Computed values

Calculations on the Ga0.625In0.375N–Al0.625In0.375N heterointerface, pseudomorphic on Ga0.625In0.375N(0001) with HSE06 + SOC yield a calculated energy gap of Ga0.625In0.375N of 1.87 eV and a calculated energy gap of Al0.625In0.375N of 2.79 eV.